We ran LDA on a 2D slab of SnGeSSe (Pm, #6) (2-layer slab) (remark: doubtful) and found that its hole mass (harmonic mean over directions) is 0.432 m_e.

When Cd2AlGa3Se8 (C2, #5) is calculated with PET-OMat-S+D3(BJ) (machine-learned potential), the volume is 25 Å³/atom.